{"compound": "Ti3NiPd3", "space_group": "C2/m", "method": "r2SCAN meta-GGA", "net spin moment [μB per atom]": 0.07}
{"compound": "K2PbCl2F2", "space_group": "I4/mmm", "method": "r²SCAN shifted to the HSE06 gap with spin–orbit coupling", "ordinary refractive index at 589 nm": 1.70, "refractive index nc at 589 nm": 1.82}
{"compound": "AlIr2Sc", "space_group": "#123", "method": "r2SCAN meta-GGA", "Sc 3d projected DOS at the Fermi level (states/eV per Sc atom)": 0.061, "Ir 5d projected DOS at the Fermi level (states/eV per Ir atom)": 0.30, "Al 3p projected DOS at the Fermi level (states/eV per Al atom)": 0.071}
{"compound": "Nb6Ru5Ir", "space_group": "Cm", "method": "r2SCAN meta-GGA", "average Bader charge of Nb [e]": 1.14, "average Bader charge of Ru [e]": -1.06, "average Bader charge of Ir [e]": -1.57}
{"compound": "CaGa7Ni5", "space_group": "#44", "method": "r2SCAN meta-GGA", "ρ × λ (worst axis) [×10⁻¹⁶ Ω m²]": 19.1}
{"compound": "Mn2NiSe3", "space_group": "#11", "method": "r²SCAN+rVV10", "maximum sphere-projected spin moment [μB]": 4.14}
{"compound": "CaRhGa4", "space_group": "Pmma", "method": "r2SCAN meta-GGA", "interband contribution to ε2 at 0.5 eV": 36, "interband contribution to ε2 at 0.75 eV": 22, "interband contribution to ε2 at 1 eV": 16, "interband contribution to ε2 at 1.25 eV": 18, "interband contribution to ε2 at 1.5 eV": 24, "interband contribution to ε2 at 2 eV": 34}
{"compound": "BiCd2Cl8Na", "space_group": "#10", "method": "r²SCAN+rVV10", "NN Cd–Cl separation [Å]": 2.57, "NN Bi–Cl separation [Å]": 2.70, "NN Na–Cl separation [Å]": 2.73}
{"compound": "BaCo4Cu4O24Sr7", "space_group": "#8", "method": "r²SCAN+U", "NN Co–O separation [Å]": 1.83, "NN Cu–O separation [Å]": 1.90, "NN Sr–O separation [Å]": 2.63, "NN Ba–O separation [Å]": 2.76}
{"compound": "BBi2Nb4", "space_group": "#87", "method": "r2SCAN meta-GGA", "N(EF) [per eV per atom]": 0.31}
{"compound": "BaRb2Sn2Te4", "space_group": "#12", "method": "r²SCAN+rVV10", "Vzz(Rb) [×10²¹ V/m²]": -1.79, "η of the EFG at Rb": 0.03, "Rb quadrupolar coupling constant CQ (absolute value) [MHz]": 5.77, "highest zero-field quadrupole resonance frequency of the Rb nuclei [MHz]": 2.89, "Vzz(Ba) [×10²¹ V/m²]": -4.45, "η of the EFG at Ba": 0.84}
{"compound": "BaGd2S4", "space_group": "#62", "method": "r²SCAN+rVV10 shifted to the HSE06 gap", "refractive index na at 589 nm": 2.47, "b-axis refractive index at 589 nm": 2.53, "refractive index nc at 589 nm": 2.52}